rev-vdW-DF2//r2SCAN+rVV10 predicts that the reaction O-H* + Hf(NMe2)4 → O-Hf(NMe2)3* + HNMe2 (Hf(NMe2)4 = tetrakis(dimethylamido)hafnium) at a full inhibitor layer of butyltrihydroxysilane (bound by Si(nBu)(OH)3 + OH* → SiC4H11O3* + H2O; 4.2 per nm²), less one molecule per cell, on a-HfO$_2$ (6.7 OH/nm²) (1.19 nm² surface unit cell) (remark: not checked against measurements; one patch of a glass that a learned potential made; the inhibitors move aside, over an unknown barrier; the reference layer relaxed to a lower form) has a transition-state energy referenced to the reactants at infinite separation of 2.37 eV, an E$_a$ from the adsorbed state of 3.25 eV, an increase in TS energy caused by the inhibitor, relative to the uninhibited surface, each at its best site of 4.04 eV, a reaction energy from the separated reactants to the adsorbed products of 1.63 eV and a net reaction energy with reactants and products at infinite separation of 0.84 eV.
rev-vdW-DF2//r2SCAN+rVV10 predicts that the reaction O-[C3H9Si]* + TiBr4 → O-TiBr3* + [C3H9Si]Br at a full inhibitor layer of (dimethylamino)trimethylsilane (bound by SiMe3(NMe2) + H* → SiC3H9* + C2H7N; 2.8 per nm²) on a-SiO$_2$ (4.1 OH/nm²) (1.45 nm² surface unit cell) (remark: not checked against measurements; one patch of a glass that a learned potential made; the slab has a lower form) has a transition-state energy referenced to the reactants at infinite separation of 1.64 eV, an E$_a$ from the adsorbed state of 2.05 eV, a reaction energy from the separated reactants to the adsorbed products of 0.32 eV and a net reaction energy with reactants and products at infinite separation of 0.00 eV.
r2SCAN+rVV10 gives the reaction MoCl5 → MoCl4* + Cl* at a full inhibitor layer of butanethiol (bound by BuSH → C4H9S* + ½ H2; 5.9 per nm²), less one molecule per cell, on Cu (100), bare (1.01 nm² surface unit cell) (remark: an inhibitor lifts off the surface, over an unknown barrier; includes a rearrangement of the surface; the inhibitors move aside, over an unknown barrier; the reference layer relaxed to a lower form) a TS bond length of the reacting Mo–Cl pair of 4.03 Å, a TS bond length of the reacting Mo–Cu pair of 4.42 Å and a TS bond length of the reacting Cl–Cu pair of 2.97 Å.
optB88-vdW//r2SCAN+rVV10 gives the reaction Mo(C6H6)2 → C12H11Mo* + H* (by C-H scission) at a full inhibitor layer of aniline (bound by aniline → C6H6N* + ½ H2; 2.7 per nm²) on bare W(110) (1.48 nm² cell) (remark: not checked against measurements; a structure isn't fully relaxed; the inhibitors move aside, over an unknown barrier) a transition-state energy referenced to the reactants at infinite separation of 0.63 eV, an increase in TS energy caused by the inhibitor, relative to the uninhibited surface, each at its best site of 3.49 eV and a reaction energy from the separated reactants to the adsorbed products of -0.26 eV.
transition-state theory on r2SCAN+rVV10 gives bis(ethylcyclopentadienyl)ruthenium adsorbed on a full inhibitor layer of ethanol (bound by EtOH + OH* → C2H5O* + H2O; 3.4 per nm²), less one molecule per cell, on OH-terminated a-MoO$_3$ (4.1 OH/nm²) as a model for molybdenum native oxide (1.46 nm² slab cell, gas phase at 10 Pa) (remark: not checked against measurements; one patch of a glass that a learned potential made; the adsorbed precursor is ionized, so this holds only at about one per cell; with estimated vibrations) a log10(equilibrium coverage) of the molecularly adsorbed species at 250 °C, as a fraction of sites and with reactions neglected of -3.3.
optB88-vdW//r2SCAN+rVV10 gives the reaction [C2H5S]* + Mo(CO)6 → [C2H5S]Mo(CO)5* + CO at a full inhibitor layer of diethyl sulfide (bound by Et2S → C2H5S* + C2H5*; 2.2 per nm²), less one molecule per cell, on clean TiN(100) (1.78 nm² surface unit cell) (remark: not checked against measurements; an unconfirmed saddle) a transition-state energy referenced to the reactants at infinite separation of -0.02 eV and an E$_a$ from the adsorbed state of 1.03 eV.
transition-state theory on optB88-vdW//r2SCAN+rVV10 predicts that the reaction Ru(tmm)(CO)3 → Ru(tmm)(CO)2* + CO* (Ru(tmm)(CO)3 = tricarbonyl(trimethylenemethane)ruthenium) at a full inhibitor layer of diethyl disulfide (bound by Et2S2 → 2 C2H5S*; 2.5 per nm²) on bare Ru(0001) (1.57 nm² cell, gas at 10 Pa) (remark: not checked against measurements; from a constrained structure, not a true saddle; the inhibitors move aside, over an unknown barrier; the product can fall back, so it assumes a further step that takes 1 s; the top may be a constrained point on the way into the layer; with estimated vibrations) has a log10 of net reaction events per site per second at 150 °C, disregarding competing reactions of -7.3, a log10 of net reaction events per site per second at 250 °C, disregarding competing reactions of -6.2 and a log10 of net reaction events per site per second at 350 °C, disregarding competing reactions of -6.2.
transition-state theory on r2SCAN+rVV10 gives the reaction CoCp(CO)2 → Co(C5H5)(CO)* + CO* (CoCp(CO)2 = dicarbonyl(cyclopentadienyl)cobalt) at a full inhibitor layer of acetylacetone (enol) (bound by Hacac → C5H7O2* + ½ H2; 2.7 per nm²) on Co (0001), bare (1.47 nm² slab cell, gas phase at 10 Pa) (remark: not checked against measurements; from a constrained structure, not a true saddle; the inhibitors move aside, over an unknown barrier; the top may be a constrained point on the way into the layer; with estimated vibrations) an Arrhenius activation energy E$_a$ with the adsorbed state as initial state, T = 250 °C of 1.43 eV, a log10 of the frequency factor for reaction of the adsorbed molecule in s⁻¹ at 250 °C of 11.6, a log10 of the rate constant from the adsorbed state in s⁻¹ at 250 °C of -2.2, a decadic logarithm of the reverse reaction rate constant, k in s⁻¹, at 250 °C of -5.4 and a log10 of the reaction probability per impingement at T = 250 °C of -15.0.
r2SCAN+rVV10 gives the reaction Si-H* + HfCp(NMe2)3 → Si-Hf(NMe2)3* + CpH (HfCp(NMe2)3 = (cyclopentadienyl)tris(dimethylamido)hafnium) on H/Si(110) (1 H on each first-layer Si) (1.25 nm² surface unit cell) (remark: not checked against measurements) a net reaction energy with reactants and products at infinite separation of 0.85 eV.
optB88-vdW//r2SCAN+rVV10 gives GeCl4 adsorbed on Si0.5Ge0.5(100)-(2×1), with one H on each dimer atom (1.22 nm² cell) (remark: not checked against measurements; one random arrangement of the alloy) a molecular adsorption energy (negative if bound) of -0.46 eV.
transition-state theory on rev-vdW-DF2//r2SCAN+rVV10 predicts that the reaction N-H* + MoCp2H2 → N-MoH(C5H5)2* + H2 (MoCp2H2 = bis(cyclopentadienyl)dihydridomolybdenum) at a full inhibitor layer of acetic acid (bound by AcOH + NH2* → C2H3O2* + NH3; 4.3 per nm²), less one molecule per cell, on amorphous Si3N4 with 4.3 NH2 and 4.3 NH per nm² (1.16 nm² cell, gas at 10 Pa) (remark: not checked against measurements; a structure isn't fully relaxed; from a constrained structure, not a true saddle; its edge-sharing tetrahedra may be unusually reactive; one patch of a glass that a learned potential made; the slab has a lower form; with estimated vibrations) has a log10 of net reaction events per site per second at 150 °C, disregarding competing reactions of -31.9, a log10 of net reaction events per site per second at 250 °C, disregarding competing reactions of -26.1 and a log10 of net reaction events per site per second at 350 °C, disregarding competing reactions of -22.2.